First-principles data

[r2SCAN on HSE06 geometries] C-type yttrium sesquioxide, complex formed by a nitrogen-for-oxygen substitution and an oxygen-site vacancy, charge +2, spin 1/2, about C1 symmetry, nucleus: O with 4 Y at 2.24 to 2.34 Å, 3.23 Å from the atom with the most spin: quadrupole coupling eQVzz/h of ¹⁷O = -0.66 MHz, net spin on the atom (in its Voronoi cell) = 0.009 electrons